Y2MnSnO6 (space group R3); hybrid DFT (HSE06); calculated widest gap in the density of states around EF 3.138 eV; calculated HOMO-LUMO gap 3.138 eV; maximum spin magnetic moment on a single atom 4.561 μB
RbKC2 (space group Pnma); DFT (r2SCAN); calculated widest gap in the density of states around EF 4.125 eV; calculated HOMO-LUMO gap 4.125 eV
ScIn3S6 (space group R3), Se substituting for S (site 2 of 2), 1 in 18; B1WC; calculated widest gap in the density of states around EF 2.239 eV; calculated HOMO-LUMO gap 2.239 eV
Na2PdCl6, neutral antisite Na on the Pd sublattice in a sheet, 36-site supercell; TPSS; calculated widest gap in the density of states around EF 1.548 eV; calculated HOMO-LUMO gap 0.000 eV
stannite-type Cu2CdSnSe4; HSE12s (remark: doubtful); calculated widest gap in the density of states around EF 0.831 eV [measured: band gap 0.96 eV (tetragonal)]
scheelite LuVO4, substitutional Bi on the vanadium site, 1 out of 4; mBEEF; calculated widest gap in the density of states around EF 2.333 eV; calculated HOMO-LUMO gap 2.333 eV [measured: undoped LuVO4 (I41/amd): band gap 3.8 eV (single crystal)]
Be3Cd12As2Se13 (space group I-4), widely separated impurity pair; HSE12; calculated widest gap in the density of states around EF 1.201 eV; calculated HOMO-LUMO gap 0.421 eV; net spin magnetization integrated over the cell 2 μB; maximum spin magnetic moment on a single atom 0.365 μB
Ga3Al2B3P8 (space group P222); HSE03; calculated widest gap in the density of states around EF 1.355 eV; calculated HOMO-LUMO gap 1.355 eV
HfSnPt2Se8 (space group P2/m); r2SCAN+rVV10; calculated widest gap in the density of states around EF 0.511 eV; calculated HOMO-LUMO gap 0.511 eV
MgZnGa4O8 (space group C2/m), substitutional Cd on the Ga site (4-fold site), 1 out of 8; M05; calculated widest gap in the density of states around EF 2.475 eV; net spin magnetization integrated over the cell 1 μB; maximum spin magnetic moment on a single atom 0.321 μB [measured: undoped Zn0.5Mg0.5Ga2O4 (alloy, spinel, Fd-3m): optical gap 4.75 eV (single crystal, 298 K, direct, from α² extrapolation, optical absorption)]
AlN (space group Fm-3m), Cr substituting for Al, 1 in 27; hybrid DFT (HSE06); calculated widest gap in the density of states around EF 4.657 eV; calculated HOMO-LUMO gap 4.657 eV; net spin magnetization integrated over the cell 3 μB; maximum spin magnetic moment on a single atom 2.591 μB [measured: undoped AlN (wurtzite, P63mc): band gap 6.3 eV (298 K)]
K2NaInBr4 (space group P2/m), substitutional Ca on the Na site, 1 out of 4; DFT (r2SCAN) (remark: doubtful: the moment doesn't fit the electron count, so bands are partly filled on this k-mesh); calculated widest gap in the density of states around EF 3.029 eV; calculated HOMO-LUMO gap 0.000 eV
Ga4AlAs5 (space group Cm), substitutional Sn on the Ga site (site 2 of 2), 1 out of 12; DFT (LDA); calculated widest gap in the density of states around EF 0.321 eV; calculated HOMO-LUMO gap 0.000 eV [measured: Al0.2Ga0.8As (alloy, F-43m): band gap 1.76 eV (film, low temperature, -400 mV bias, photocurrent onset)]
CaMnCl6 (space group C2), neutral Cl vacancy (site 2 of 3), 32-site supercell; hybrid DFT (HSE06); calculated widest gap in the density of states around EF 1.683 eV; calculated HOMO-LUMO gap 1.683 eV; net spin magnetization integrated over the cell 13 μB; maximum spin magnetic moment on a single atom 3.772 μB
In2Ga3PAs4 (space group Cm); hybrid DFT (HSE06); calculated widest gap in the density of states around EF 0.978 eV; calculated HOMO-LUMO gap 0.978 eV
MgZn7S5Te3 (space group Cm); hybrid DFT (HSE06); calculated widest gap in the density of states around EF 1.974 eV; calculated HOMO-LUMO gap 1.974 eV
SnSi13 (space group I-4m2); hybrid DFT (HSE06); calculated widest gap in the density of states around EF 0.879 eV; calculated HOMO-LUMO gap 0.879 eV
In3Ga4AsSb6 (space group P1), neutral antisite As on the Ga sublattice (site 1 of 4), 28-site supercell; hybrid DFT (HSE06); calculated widest gap in the density of states around EF 0.351 eV; calculated HOMO-LUMO gap 0.351 eV
Li2YBiTe4 (space group P2/m); DD-RSH-CAM; calculated widest gap in the density of states around EF 1.895 eV; calculated HOMO-LUMO gap 1.895 eV
TiSiO4 (space group F-43m); DFT (r2SCAN); calculated widest gap in the density of states around EF 4.559 eV; calculated HOMO-LUMO gap 4.559 eV
CuPN2 (space group I-42d), substitutional Ru on the Cu site, Ru doping level: 25%; DD-RSH-CAM; calculated widest gap in the density of states around EF 1.823 eV; calculated HOMO-LUMO gap 1.823 eV; net spin magnetization integrated over the cell 1 μB; maximum spin magnetic moment on a single atom 0.710 μB
In4Al2P5Sb (space group P1), Se substituting for P (site 4 of 5), 1 in 10; PBEsol+D3; calculated widest gap in the density of states around EF 0.207 eV; calculated HOMO-LUMO gap 0.000 eV
Ba3SiO5 (space group I4/mcm), substitutional Bi on the Ba site (10-fold site), 1 out of 12; HSEsol; calculated widest gap in the density of states around EF 1.615 eV; calculated HOMO-LUMO gap 1.615 eV; net spin magnetization integrated over the cell 1 μB
MgLa2O4 (space group Cmce), substitutional Cu on the Mg site, 1 out of 4; DSH; calculated widest gap in the density of states around EF 5.387 eV; calculated HOMO-LUMO gap 5.387 eV; net spin magnetization integrated over the cell 1 μB; maximum spin magnetic moment on a single atom 0.836 μB